Simulation summary

DFT-r2SCAN predicts that Al2AsSb (space group Amm2) has a calculated band gap of 0.00 eV.
HISS predicts that the (010) surface of Mg5Rh6Bi (space group Cmmm) (13.2 Å film) has a density of states within about 0.2 eV of the Fermi level of 0.284 states/eV per atom.
rMS-RPBEl predicts that Ni substituting for Cu in Au5CuBi (space group P4/mmm) (1 in 4) (remark: doubtful: it includes the strain energy of another functional's geometry) has a substitution energy of 0.46 eV.
DFT-PBEsol predicts that Ge replacing Sb (GeSb) (9-fold site) in Pd2Sb (palladium antimonide) (space group Cc) (substituted fraction x = 1/12) has a substitution energy of -0.15 eV.